Compound; Symmetry; Functional; Calculated least direct gap [eV]
Ar₂K₃F₃; No. 139; HSE06; 7.03